Computed values

DFT (PBE) run on In2AlP2As (Imm2), (100) surface, 4.2 Å film finished: average nearest-neighbour interatomic distance = 2.412 Å, height difference between the highest and lowest nuclei in the film = 2.902 Å, separation of the closest pair of atoms = 2.344 Å
DFT (PBE) run on CrB-type SrSi (Cmcm, No. 63), (100) surface, 9.6-Å-thick slab finished: average nearest-neighbour interatomic distance = 2.843 Å, height difference between the highest and lowest nuclei in the film = 7.487 Å, separation of the closest pair of atoms = 2.415 Å
MACE-MPA-0 (machine-learned potential) run on Si3C (P3m1), N substituting for C, 1 in 9 finished: energy of substitution = -0.61 eV
PET-OMat-S (machine-learned potential) run on AlSb (F-43m), (110) surface, 6.5 Å film finished: surface energy γ = 0.55 J/m^2